First-principles data

(110)-oriented Zr4N surface (Cmce, No. 64), film 5.6 angstroms in thickness | HSE06 | density of states within about 0.2 eV of the Fermi level 0.828 states/eV per atom
Zr6CuTe2 (P-62m), (10-10) surface, 19.7 Å film | optB88-vdW | density of states within about 0.2 eV of the Fermi level 1.000 states/eV per atom
GeBiGaTe4 (R3m), sheet, 2 layers | LDA | density of states within about 0.2 eV of the Fermi level 0.243 states/eV per atom
(110)-oriented Au3Sn2Bi2 surface (C2/m, No. 12), film 8.1 angstroms in thickness | r2SCAN (remark: doubtful) | density of states within about 0.2 eV of the Fermi level 0.393 states/eV per atom
(101)-oriented Zr5NiZn4 surface (P4/mmm, No. 123), film 9.6 angstroms in thickness | r2SCAN | density of states within about 0.2 eV of the Fermi level 0.831 states/eV per atom
(100)-oriented BaFeSi3 surface (I4mm, No. 107), film 6.4 angstroms in thickness | PBEsol | density of states within about 0.2 eV of the Fermi level 0.769 states/eV per atom | spin polarisation near the Fermi level -36.45 % | largest spin moment on one atom 1.680 μB
(110)-oriented MnFe3PtNi3 surface (P4mm, No. 99), film 9.2 angstroms in thickness | PBEsol | density of states within about 0.2 eV of the Fermi level 0.860 states/eV per atom | spin polarisation near the Fermi level -47.15 % | largest spin moment on one atom 3.889 μB
(100)-oriented SnHgS2 surface (P-1, No. 2), film 11.2 angstroms in thickness | HSE06 | density of states within about 0.2 eV of the Fermi level 0.244 states/eV per atom